Simulation summary

Crystal & Case & Method & Remark & Result \\
\hline
gas-phase dissociative electron attachment e⁻ + CH3CF2 → CH2=CF2 + H⁻ & parent molecule: 1,1-difluoroethyl radical & ωB97M-V//ωB97X-D3(BJ) & not checked against measurements & 0 K thermochemical threshold energy 0.89 eV \\
elementary step N$_2$H$_4$* → NH$_2$NH* + H* on F-covered Mo(110) with 7.1 preadsorbed F atoms per nm² & lateral cell area: 1.12 nm² & harmonic transition-state theory on optB88-vdW//rev-vdW-DF2 & the same calculation in rev-vdW-DF2 missed its lab check on clean surfaces' barriers; the layer rearranges into a higher form than its reference, and a lower one may exist; any barrier to entering the layer is left out & log10 of the reactive sticking probability at 300 °C, assuming no blocking by the layer 0.0 \\